Within r²SCAN ΔSCF, interstitial nickel in baddeleyite-type HfO2 (charge 0, atom: Ni with 4 O at 1.87 to 2.31 Å and 5 Hf at 2.59 to 2.75 Å, part of the defect) (remark: such values missed their lab check, which had only other elements; less sure, as charge may have moved towards the hole) is found to have a Ni 2p binding energy minus that of interstitial nickel in charge state +2 of -4.09 eV and a core-hole screening contribution to the Ni 2p binding-energy shift with respect to the nickel interstitial with charge +2 of -0.65 eV.

Ni on Al's site in alpha-Al2O3 (R-3c) (charge +1, atom: Ni with 6 O at 1.88 to 1.90 Å, part of the defect) was studied in PBEsol ΔSCF on r²SCAN geometries (remark: such values missed their lab check, which had only other elements; less sure, as charge may have moved towards the hole), where its Ni 2p binding energy minus that of interstitial nickel in charge state 0 equals 6.73 eV.